Formula & Case & Theory & Remark & Isotropic ²⁹Si hyperfine coupling a [MHz] & Axial ²⁹Si hyperfine coupling b (A∥ = a + 2b) [MHz] \\
\hline
silicon (Si) & (Fe$_{\mathrm{i}}$–H$_{\mathrm{i}}$) defect complex, charge 0, spin 3/2, about Cs symmetry, nucleus: Si with 3 Si at 2.36 to 2.42 Å and 1 Fe at 2.44 Å, 2.44 Å from the atom with the most spin & HSE06 hybrid DFT & the isotropic part lacks core polarization & -19.2 & -4.54 \\